According to r²SCAN with half a core hole, an O atom (neighbours Zn at 1.96 Å (which has 4 O), In at 2.17 Å (5 O), In at 2.18 Å (6 O), In at 2.27 Å (5 O)) in low-density non-crystalline InGaZnO4 (mass density 4.75 g/cm³) (quenched structure 8, no defects, broadening of 1 eV, energy axis shifted so the ZnO peak matches experiment) (remark: such values missed their lab check; a learned potential made the glass) has an onset of the O K-edge absorption (where the cross-section reaches 0.25 Mb) of 531.49 eV, a centroid of the O K-edge absorption (over 528 to 548 eV) of 538.54 eV, a peak energy of the O K-edge absorption (1st of 3 peaks) of 533.4 eV, a peak energy of the O K-edge absorption (2nd of 3 peaks) of 535.5 eV and a peak energy of the O K-edge absorption (3rd of 3 peaks) of 537.5 eV.